Simulation summary

compound, method, remark, thermochemical reaction threshold ΔE(0 K) [eV]
gas-phase ion-pair formation e⁻ + Si(OH)3(OEt) → Si(OH)3⁻ + OEt⁺ (rearranged) + e⁻, B2GP-PLYP-D3(BJ)//ωB97X-D3(BJ), not checked against measurements, 10.33
gas-phase dissociative electron attachment e⁻ + SeMe(NCO) → Se(NCO)⁻ + CH3, PBE0-D3(BJ)//ωB97X-D3(BJ), not checked against measurements, 0.06
gas-phase dissociative ionization e⁻ + Al(vinyl) → Al⁺ + C2H3 + 2 e⁻, CCSD(T)//ωB97X-D3(BJ), not checked against measurements, 9.39
gas-phase dissociative ionization e⁻ + Ge(OH)(OiPr) → Ge(OH)⁺ + OiPr + 2 e⁻, r²SCAN-D4//ωB97X-D3(BJ), not checked against measurements, 10.88
dissociative electron attachment to gas-phase CoOBr yielding Br⁻ and CoO, r²SCAN-D4//ωB97X-D3(BJ), not checked against measurements, 0.37
gas-phase dissociative electron attachment e⁻ + SnCl3(OiPr) → SnCl3⁻ + OiPr, PBE0-D3(BJ)//ωB97X-D3(BJ), not checked against measurements, -1.03
the gas-phase dissociative ionization e⁻ + Ga(MeCp)Me2 → Ga(MeCp)Me + CH3⁺ + 2 e⁻, r²SCAN-D4//ωB97X-D3(BJ), not checked against measurements, 13.06
dissociative electron attachment to gas-phase MgBr₂ yielding Br⁻ and MgBr, PBE0-D3(BJ)//ωB97X-D3(BJ), not checked against measurements, 0.74
the gas-phase dissociative ionization e⁻ + WCl5(OEt) → WCl4(OEt)⁺ + Cl + 2 e⁻, B2GP-PLYP-D3(BJ)//ωB97X-D3(BJ), not checked against measurements, 10.20
dissociative electron attachment to gas-phase IrHCl₃ yielding Cl⁻ and IrHCl₂, r²SCAN-D4//ωB97X-D3(BJ), not checked against measurements, -1.01
gas-phase dissociative electron attachment e⁻ + ZnEt(NEt2) → ZnEt⁻ + NEt2, r²SCAN-D4//ωB97X-D3(BJ), not checked against measurements, 2.14
"dissociative electron ionisation of an isolated ZrFCl₃ molecule into ZrFCl₂⁺, atomic chlorine and 2 outgoing electrons", CCSD(T)//ωB97X-D3(BJ), not checked against measurements, 12.87